formula & space group & system & method & calculated E_gap [eV] \\
\hline
Li2AgIn & F-43m & (110) surface, 4.6 Å film & GGA-PBEsol & 0.0 \\